r2SCAN run on Y substituting for Al at the (01-12) twin boundary in corundum Al2O3, substituting on the most compressed Al site, charge 0, one solute atom per 0.98 nm² (remark: not checked against measurements) finished: energy change on moving the solute from a substitutional site in bulk Al2O3 to the segregation site = 0.24 eV